Simulation summary

Crystal  Symmetry  Case  Theory  Remark  Result
monoclinic La3BiO3  C2/m, no. 12  (100) surface, terminated by O over La2Bi  r2SCAN  -  Δz of surface O (positive away from the slab center) -0.17 Å
monoclinic HfO2  P21/c  Ca on Hf's site next to La on Hf's site  HSE06  -  association energy for Fermi level in the middle of the gap (positive means attraction) -0.30 eV; association energy for Fermi level at the conduction band minimum (positive means attraction) -0.30 eV
MgSi2B12  Pnma  N on Si's site, site 4c at 0.08 0.25 0.87  r2SCAN with HSE06 band edges  -  emission FWHM at 300 K for hole capture in charge state 0 0.44 eV
MgCdTe2  R3m  F on Te's site, site 3a at 0 0 0.37, in the growth that favours it most  r2SCAN+rVV10 with HSE06 band edges  -  defect formation energy at mid-gap 1.84 eV
monoclinic RbZn4(BO3)3  P2/c, no. 13  neutral boron-site vacancy, at (0.19, 0.15, 0.95), Wyckoff 4g, in the B-rich regime  r2SCAN  -  formation energy E_f 9.22 eV
hexagonal LaRh6Ge4  P-6m2, no. 187  (10-10) surface, terminated by a half-occupied layer of La over Rh  r2SCAN  -  work function Φ 3.52 eV
GdNiAl2  Cmcm  (010) surface, ending in Gd over 2 Al  r2SCAN  -  local magnetic moment of the topmost Gd atoms 7.21 μ_B
Zn2Si2SbAs3  C2  Sb vacancy  r2SCAN with HSE06 band edges  further charges may be stable  number of singly occupied orbitals in the 0 charge state 1; number of singly occupied orbitals in the -1 charge state 0.00
minrecordite (CaZn(CO3)2)  -  hole self-trapping  r2SCAN  -  trapping energy 0.79 eV; trap level above the valence band edge 1.93 eV; structural distortion energy ΔE_dist 1.14 eV; migration barrier 0.25 eV
tetragonal CuIn3P2Te2  P-4m2, no. 115  nitrogen substitutional on tellurium, in the growth environment that most promotes this defect  r2SCAN+rVV10 with HSE06 band edges  further charges may be stable  defect formation energy at mid-gap 2.81 eV
monoclinic Ca2V2O7  C2/m, no. 12  hole self-trapping  r2SCAN  -  trapping energy 0.69 eV; trap level above the valence band edge 1.86 eV; structural distortion energy ΔE_dist 1.17 eV
Zr4CN3  Pm-3m  (110) surface, ending in half a plane of Zr2N2 over Zr2CN  r2SCAN  -  Δz of surface Zr (positive away from the slab center) -0.21 Å; Δz of surface N (positive away from the slab center) -0.14 Å
monoclinic AgZnInTe3  Cm, no. 8  zinc antisite on the indium site, in the growth environment that most promotes this defect  r2SCAN+rVV10 with HSE06 band edges  -  defect formation energy at mid-gap -0.05 eV
monoclinic C16H6O8Zn2  C2/c, no. 15  (110) surface, terminated by O over O and H, from the bulk band edges  HSE06  -  ionization potential 6.70 eV
Y2Ni2In  Cmmm  (001) surface, ending in Ni2In over 2 Y and, on the other side, ending in 2 Y over Ni2In  r2SCAN  -  mean surface energy γ 1.52 J m⁻²; mean direction-averaged surface stress (tensile positive) 1.1 N/m
orthorhombic AgCuS  Cmcm, no. 63  phosphorus substitutional on sulfur, in the growth environment that most promotes this defect  r2SCAN with HSE06 band edges  -  energy of formation for net charge 0 with the electron chemical potential at the VBM 1.48 eV; energy of formation for net charge -1 with the electron chemical potential at the VBM 1.53 eV
tetragonal TiWN2  P4/mmm, no. 123  (001) surface, terminated by TiN over WN  r2SCAN  -  work function Φ 3.10 eV
monoclinic Ba2GeTe2Se2  P21/m, no. 11  -  r2SCAN+rVV10 with HSE06 band edges  -  p-type doping limit above the VBM -0.33 eV
polar orthorhombic ZrO2  -  interstitial lithium  r2SCAN with HSE06 band edges  further charges may be stable  number of singly occupied orbitals in the +1 charge state 0.00; number of singly occupied orbitals in the 0 charge state 1
tetragonal Ag2InAlTe4  I-4, no. 82  tin substitutional on indium  r2SCAN+rVV10 with HSE06 band edges  -  ZPL (h⁺ capture at q = 0) 0.90 eV; relaxation energy for hole capture in charge state 0 0.20 eV; average vibrational quantum for hole capture by a center of charge 0 20 meV; lower-bound estimate of the Huang–Rhys parameter S for hole trapping in charge state 0 10.3; classical NMP hole-capture barrier (initial charge state 0) 0.60 eV; emission peak energy for radiative hole capture in charge state 0 0.69 eV
orthorhombic LaNiSn2  Cmcm, no. 63  (131) surface, terminated by Ni over Sn  r2SCAN  -  Δz of surface Ni (positive away from the slab center) -0.72 Å
cubic YCu7O12  Im-3, no. 204  (110) surface, terminated by 2 O over O, from the bulk band edges  r2SCAN  -  ionization potential 6.83 eV
monoclinic La2(SO4)3  C2/c, no. 15  (100) surface, terminated by a half-occupied layer of O over S  r2SCAN  -  surface energy γ 0.56 J m⁻²
orthorhombic ZnSiAsP  I212121, no. 24  carbon substitutional on phosphorus  r2SCAN with HSE06 band edges  -  acceptor ionization energy (0/-) 0.04 eV; (0/-) level's depth below the conduction band minimum 1.78 eV